{"formula": "the gas-phase reaction B(NEt2)3 + NH3 → B(NH2)(NEt2)2 + HNEt2", "xc": "CCSD(T)//PBE0-D3(BJ)", "remark": "not checked against measurements", "reaction enthalpy at 298 K [kJ mol⁻¹]": 0.3}
{"formula": "oxidative addition reaction Ir(acac)(g) + HCl(g) → IrH(acac)Cl(g)", "case": "acac: acetylacetonate", "xc": "PW6B95-D3(BJ)//ωB97X-D3(BJ)", "remark": "the same calculation in ωB97M-V missed its lab check on transition metals' reaction enthalpies", "enthalpy of reaction at 298 K [kJ mol⁻¹]": -243.2}
{"formula": "gas-phase reaction In(OMe)3 + H2O → In(OH)(OMe)2 + MeOH", "xc": "PBE0-D3(BJ)", "remark": "not checked against measurements", "reaction enthalpy at 298 K [kJ mol⁻¹]": -5.0, "entropy of reaction at 298 K and 1 bar [J/(mol K)]": 20}
{"formula": "gas-phase reaction Al(iPr-amd)Cl2 → Al(CH3)Cl2 + CH3CH(CH3)NC(CH3)NCHCH3", "case": "iPr-amd: N,N'-diisopropylacetamidinate", "xc": "optB88-vdW//PBE0-D3(BJ)", "remark": "not checked against measurements", "reaction enthalpy at 298 K [kJ mol⁻¹]": 270.5}
{"formula": "gas-phase formation of WO(C2H5)F3 and Zn(C2H5)F from WOF4 and Zn(C2H5)2 via ligand exchange", "xc": "PBE0-D3(BJ)//ωB97X-D3(BJ)", "remark": "not checked against measurements", "enthalpy of reaction at 298 K [kJ mol⁻¹]": 8.6}
{"formula": "gas-phase abstraction reaction of HfCl4 with SiCl3 to give HfCl3 and SiCl4", "xc": "r2SCAN-D4//ωB97X-D3(BJ)", "remark": "the same calculation in ωB97M-V missed its lab check on transition metals' reaction enthalpies; strong spin-orbit coupling is left out", "enthalpy of reaction at 298 K [kJ mol⁻¹]": 54.5}
{"formula": "gas-phase reaction AlH(CH3)2 → Al(CH3) + CH4", "xc": "PBE0-D3(BJ)", "remark": "not checked against measurements", "reaction enthalpy at 298 K [kJ mol⁻¹]": 106.1, "entropy of reaction at 298 K and 1 bar [J/(mol K)]": 108}
{"formula": "gas-phase reaction N2 → 2 N", "xc": "ωB97M-V//PBE0-D3(BJ)", "remark": "not checked against measurements; unsure, as CCSD(T) disagrees", "reaction enthalpy at 298 K [kJ mol⁻¹]": 952.4}